Calculated properties

Crystal & Symmetry & Case & Method & Remark & net spin moment [Bohr magnetons per atom] & experiment \\
\hline
AlFe & Pm-3m & +1% biaxial strain parallel to (001) & PBEsol & - & 0.37 & - \\
EuLi2Nb2O7 & Cmcm & - & PBE+U & - & 0.00 & - \\
HfNi6V & P-6m2 & - & PBEsol & - & 0.07 & - \\
CaMgP4V2 & P4/mmm & - & PBEsol & - & 0.24 & - \\
CdCu2O6Sn3 & P4mm & - & LDA & - & 0.00 & - \\
CaCo9Cd2 & P4/mbm & - & PBE & - & 1.14 & - \\
KO3RbV & Cmcm & - & r2SCAN & - & 0.17 & - \\
AuCr2GaO4 & C2/m & +1% biaxial strain parallel to (001) & PBEsol & not the ground state & 0.70 & - \\
AlCo2Ru & Fm-3m & constrained to the Co2FeAl lattice & PBEsol & - & 0.92 & - \\
CMn3Sn & Pm-3m & +2% biaxial strain in (001), no Poisson relaxation & PBE & - & 0.69 & unstrained CMn3Sn (perovskite, Pm-3m): saturation moment per atom = 0.42 μB (ferromagnetic, per Mn atom) \\
Pt2CoNi & P2/m & - & PBEsol & - & 0.79 & - \\
NiPd & R-3m & - & revTPSS & - & 0.51 & - \\
CoCu2Se4Sn & C2 & +3% biaxial strain parallel to (001) & HSE06 & - & 0.00 & - \\
CrEu2MnSb4 & Imm2 & constrained to the Eu2CrMnBi4 lattice & PBE & doubtful & 0.62 & - \\
HfMn6Ga4Al2 & Immm & - & PBE & - & 0.65 & - \\
SrNiMn2O6 & C2/m & - & r2SCAN & - & 0.80 & - \\